Calculated properties

A neutral niobium-site vacancy (site 2 of 4) in ordered NbAs0.5P0.5 (#5) (simulation box of 36 atoms) was studied in BEEF-vdW, where its calculated ε(lowest unoccupied) − ε(highest occupied) equals 0.000 eV.